First-principles data

crystal  symmetry  method  result
AuAsS  Pca2$_1$  r²SCAN+rVV10  energy of the nonpolar reference structure relative to the polar phase 135 meV per atom
Mg$_6$HfO$_8$  Fm-3m  r²SCAN  cohesive energy per atom with spin-orbit coupling (SOC) 5.62 eV/atom